{"compound": "Ba3Fe2RuO9", "space_group": "P-3m1, #164", "method": "r2SCAN+U", "average volume of barium atoms by Bader partitioning [Å^3]": 20.7, "average volume of iron atoms by Bader partitioning [Å^3]": 7.7, "average volume of ruthenium atoms by Bader partitioning [Å^3]": 9.3, "average volume of oxygen atoms by Bader partitioning [Å^3]": 12.1}
{"compound": "Rh5Pt4Zn", "space_group": "Pmmm, #47", "method": "DFT-r2SCAN", "average volume of rhodium atoms by Bader partitioning [Å^3]": 13.9, "average volume of platinum atoms by Bader partitioning [Å^3]": 15.7, "average volume of zinc atoms by Bader partitioning [Å^3]": 10.6}